Calculated properties

At the r²SCAN+rVV10 level, fluorinated MgO(111), with 13.1 bridging F per nm², after replacing 3.3 O per nm² by 2 F each (0.92 nm² cell) (remark: a rebuilt layer, which a real surface needn't reach; from a provisional projection) shows a mean ICOHP of the intact back bonds to F, O before the modification (surface Mg bonded to 1 F of the added atoms) of -1.36 eV and a mean ICOHP of the intact back bonds to F, O after the modification (surface Mg bonded to 1 F of the added atoms) of -1.39 eV.
According to HSE06 hybrid DFT, a C dangling bond (backed by three Si) near the interface of Al2O3 on 4H-SiC(0001) (1.0 Å into the 4H-SiC from interface 2, the C face, (000-1), of 4H-SiC against Al2O3, total charge 0, reaction: among the atoms of C• + H2, a step that breaks C-H and Al-H and forms C-H, Al-H and Al-H) (remark: one path at one site in one model; a more direct path may be much lower; the dangling bond's spin starts on another atom; an end point may not be fully relaxed; more than one step, with one saddle converged; the path dips below its start; this method missed its lab check) has a forward barrier of 0.22 eV.
At the transition-state theory on r²SCAN+rVV10 level, the ligand transfer O* + SO2Cl2 → O-SO2Cl* + Cl*, which hands Cl to a top Sn atom (originally bonded to 5 O) on SnO$_2$ (rutile, P4₂/mnm, clean (110) surface) (1.29 nm² slab cell) (remark: not checked against measurements; a higher saddle may lie on the way; sensitive to the slab's thickness; the barrier may be largely the molecule's release from another site) shows a log10 of the rate of crossing the barrier in s⁻¹ (from the gas at 1 Torr, per free site, 250 °C) of 0.5, a log10 of the rate of crossing the barrier in s⁻¹ (from the gas at 1 Torr, per free site, 350 °C) of 0.5, a log10 of the rate constant of crossing the barrier in s⁻¹ (from the adsorbed state, 150 °C) of -1.4, a log10 of the rate constant of crossing the barrier in s⁻¹ (from the adsorbed state, 250 °C) of 1.3 and a log10 of the rate constant of crossing the barrier in s⁻¹ (from the adsorbed state, 350 °C) of 3.2.
According to r²SCAN+rVV10, H2S adsorbed on hydroxylated monoclinic HfO2(-111), with 2.3 terminal OH, 2.3 bridging OH and 2.3 H2O per nm² (coverage 0.76 per nm², intact) (remark: not checked against measurements; at best metastable, as a reacted form is lower in r2SCAN+rVV10) has an adsorption energy (negative if bound) of -0.69 eV.
At the optB88-vdW//rev-vdW-DF2 level, the reaction Mo(NH2)(PF3)3* → Mo(NH)(PF3)3* + H* on Mo/N-terminated β-Mo2N(001) (remark: the same calculation in rev-vdW-DF2 missed its lab check) shows an activation barrier from the adsorbed reactant of 1.59 eV.
At the r²SCAN+rVV10 level, layered hexagonal (held flat) Al0.67Sc0.33N with B on 16.7% of the cation sites (clamped to the wurtzite phase's (0001) plane at 0% biaxial strain, one quasi-random Al24Sc16B8N48 cell) (remark: not checked against measurements) shows a lattice constant a of 3.218 Å and a lattice constant c of 4.728 Å.
At the PBEsol + Boltzmann transport level, SrCu2Ga [R-3m] (remark: the same calculation in r2SCAN missed its lab check) shows a phonon-limited resistivity at 373 K (along a) of 12.2 μΩ cm, a phonon-limited resistivity at 373 K (along c) of 80.6 μΩ cm and a phonon-limited resistivity at 373 K (averaged over directions) of 17.1 μΩ cm.
According to ωB97M-V//PBE0-D3(BJ), the gas-phase reaction SiMe3(NC4H8) + NH3 → SiMe3(NH2) + pyrrolidine (NC4H8: pyrrolidino) (remark: not checked against measurements; the barrier from the reactants' complex may be much higher) has an activation enthalpy at 298 K (one step, from separated reactants) of 131.2 kJ/mol, a Gibbs energy of activation at 298 K and 1 bar (one step, from separated reactants) of 181 kJ/mol, a Gibbs energy of activation at 500 K and 1 bar (one step, from separated reactants) of 214 kJ/mol and a Gibbs energy of activation at 700 K and 1 bar (one step, from separated reactants) of 246 kJ/mol.
At the transition-state theory on r²SCAN+rVV10 level, the reaction [C4H9O3P]H* + MoCl5 → [C4H9O3P]MoCl4* + HCl at a full inhibitor layer of butylphosphonic acid (bound by BuPO3H2 + OH* → PC4H10O3* + H2O; 1.4 per nm²) on native oxide of tungsten, modeled as amorphous WO$_3$ with 4.1 OH per nm² (1.46 nm² supercell, gas pressure 10 Pa) (remark: not checked against measurements; a chelated product may be lower; no saddle was found; one patch of a glass that a learned potential made; the products lie above the transition state; with estimated vibrations) shows a log10 of the net rate per site in s⁻¹, ignoring competing reactions (250 °C) of -1.4, a log10 of the net rate per site in s⁻¹, ignoring competing reactions (400 °C) of -0.6 and a log10 of the net rate per site in s⁻¹, ignoring competing reactions (550 °C) of -0.1.
According to rev-vdW-DF2, an ordered monolayer of the alkyne C6H10 (R-C≡CH → RCC* + ½ H2, R = butyl) on bare Cu(111) substrate (5.21 molecules/nm², 2 per cell) (remark: not checked against measurements) has a reaction energy per molecule (from the uncoated surface and the gas, negative if favourable) of -0.92 eV, a reaction energy per area (from the uncoated surface and the gas, negative if favourable) of -4.8 eV/nm² and a work function of the uncoated surface of 5.07 eV.
At the r2SCAN meta-GGA level, the titanium nitride TiN [Fm$\bar{3}$m] ((110)[001] shear loading, all other σ$_{ij}$ = 0) shows a distance between the Ti-N neighbours that the load stretches most (at 17.5% shear strain) of 2.133 Å, a distance between the Ti-N neighbours that the load stretches most (at 21% shear strain) of 2.141 Å, a distance between the Ti-N neighbours that the load stretches most (at 24.5% shear strain) of 2.152 Å and a distance between the Ti-N neighbours that the load stretches most (at 28% shear strain) of 2.166 Å.
According to HSE06 hybrid DFT, the O vacancy neighboring interstitial H ($\mathrm{V_{O}}$–$\mathrm{H_{i}}$) in α-quartz GeO$_2$ [P3$_1$21] (charge 0, spin 1/2, about C1 symmetry, nucleus: H with 1 O at 0.98 Å, part of the defect, 3.39 Å from the atom with the most spin) (remark: this charge is never the stable one) has a principal ¹H hyperfine value (smallest in size) of -1.09 MHz, a principal ¹H hyperfine value (middle in size) of 1.86 MHz and a principal ¹H hyperfine value (largest in size) of -4.58 MHz.
At the scalar-relativistic MP2 level, an isolated Nb⁰–Lu⁰ atom pair (collision: head-on, energy: CM frame, electronic state: lowest found) (remark: not checked against measurements; far from CCSD(T), as second order isn't enough) shows a distance of closest approach (at 10 eV) of 1.580 Å.
At the scalar-relativistic ωB97M-V level, an isolated Li⁰–Ru⁰ atom pair (collision: head-on, energy: CM frame, electronic state: lowest found) (remark: not checked against measurements) shows a distance of closest approach (at 1000 eV) of 0.3198 Å and a distance of closest approach (at 3000 eV) of 0.1861 Å.
At the scalar-relativistic LDA level, an isolated Ba⁰–Pt⁰ atom pair (lowest potential curve found, separated-atom asymptote set to zero) (remark: not checked against measurements) shows an interaction energy (0.9 Å apart) of 537.5 eV, an interaction energy (1 Å apart) of 332.3 eV and an interaction energy (1.1 Å apart) of 205.9 eV.
At the rev-vdW-DF2 level, Ni(PF$_3$)$_3$ on Al/Ni-terminated NiAl(110) with 4.9 preadsorbed Al(CH$_3$) per nm² (slab cell with a surface area of 1.64 nm²) shows a shortest bond from adsorbate Ni to surface Al of 2.57 Å, a shortest bond from adsorbate Ni to surface Ni of 2.68 Å, a longest Ni-P bond length within the adsorbate of 2.10 Å and a longest F-P bond length within the adsorbate of 1.61 Å.
According to LAK ΔSCF on r²SCAN geometries, an O atom (neighbours Zn at 1.95 Å (which has 4 O), Zn at 2.13 Å (4 O), In at 2.18 Å (5 O), In at 2.30 Å (6 O); 2.21 Å from the defect) at an O vacancy (charge +2; the missing O was bonded to 1 In and 4 Zn; nearest metals Zn at 2.0 Å, Zn at 2.0 Å, In at 2.3 Å, Zn at 2.8 Å and Zn at 2.9 Å) in amorphous In-Zn oxide (In:Zn = 1:3) (remark: not checked against measurements; a learned potential made the glass; without the cell's charged background, about 0.2 eV higher per unit of positive charge) has a core-level O 1s binding-energy shift (relative to its element's mean in the defect-free film) of 0.27 eV.
According to DD-r²SCAN, S on O's site in α-Al2O3 [R-3c] (net spin 1 μB at charge +5 and 0 μB at charge +4) (remark: it has rearranged away from the named sites; an unsure charge correction; such values missed their lab check) has a vertical emission energy if radiative (electron capture at charge +5) of 6.51 eV, a vertical photoionization energy (electron release from charge +4) of 9.72 eV, a vertical emission energy if radiative (hole capture at charge +4) of 0.42 eV and a vertical photoionization energy (hole release from charge +5) of 3.64 eV.
According to PBEsol ΔSCF on r²SCAN+rVV10 geometries, a C atom (in C2H6N; bonded to 3 H and N; C-N 1.44 Å) of reacted Zr(NMe2)4 (split into C6H18N3Zr (on O and Zr) and C2H6N (on Zr)) on pristine ($\bar{1}$11) facet of m-ZrO$_2$ (0.75 nm⁻² coverage) (remark: its lab check passed, but had no case like this; other products may be lower) has a core-level C 1s binding energy (from the vacuum level of the adsorbate-free surface, calibrated to one measured line) of 290.06 eV.
At the a collision-limit estimate on CCSD(T)//PBE0-D3(BJ) level, the gas-phase reaction ZnCl(OMe) → ZnCl + OMe (remark: not checked against measurements) shows a log10 of an upper bound on the high-pressure rate constant in s⁻¹ (200 °C) of -21.6, a log10 of an upper bound on the high-pressure rate constant in s⁻¹ (300 °C) of -14.8 and a log10 of an upper bound on the high-pressure rate constant in s⁻¹ (400 °C) of -9.9.
According to ωB97M-V//ωB97X-D3(BJ), gaseous Ir(MeCp)(C2H4)2 (name: bis(ethylene)(methylcyclopentadienyl)iridium) (remark: not checked against measurements; the ion is at best metastable) has an adiabatic electron affinity of -0.64 eV and an anion vertical detachment energy of 0.36 eV.
At the a collision-limit estimate on r²SCAN-D4//PBE0-D3(BJ) level, the gas-phase reaction [LiF]2 → 2 LiF (remark: not checked against measurements) shows a log10 of an upper bound on the high-pressure rate constant in s⁻¹ (200 °C) of -11.0, a log10 of an upper bound on the high-pressure rate constant in s⁻¹ (300 °C) of -6.2 and a log10 of an upper bound on the high-pressure rate constant in s⁻¹ (400 °C) of -2.8.
According to HSE06 hybrid DFT, Cu substituting for Si ($\mathrm{Cu_{Si}}$) in zinc blende SiGe (an ordered alloy, charge 0, spin 1/2, about Cs symmetry, nucleus: Ge with 1 Cu at 2.33 Å and 3 Si at 2.38 to 2.41 Å, 3.85 Å from the atom with the most spin) (remark: not the lowest state that a search found; not HSE06's ground state; probably depends on the cell's size; a mean over unlike nuclei or directions; sensitive to the k-mesh; rough, as it's sensitive to the k-mesh; the isotropic part lacks core polarization) has an isotropic ⁷³Ge hyperfine coupling a of -28.1 MHz and an axial ⁷³Ge hyperfine coupling b (A∥ = a + 2b) of -4.89 MHz.
At the r²SCAN+rVV10 level, tricarbonyl(trimethylenemethane)ruthenium adsorbed on a full inhibitor layer of acetylacetone (enol) (bound by Hacac → C5H7O2* + ½ H2; 3.3 per nm²) on clean molybdenum (110) surface (in-plane cell area 1.54 nm²) (remark: not checked against measurements) shows a molecular adsorption energy (negative if bound) of -0.54 eV.